A (100)-oriented slab of Fe7Ni3 (~13 Å slab cut parallel to {110} of the cubic parent structure, with Mn occupying the outermost Fe sites) was studied in BLYP, where its WF equals 3.42 eV.

The (100) surface of Mg4RhNi in I422 (6.2 Å film) was studied in r2SCAN, where its surface energy per unit area equals 1.48 J/m^2.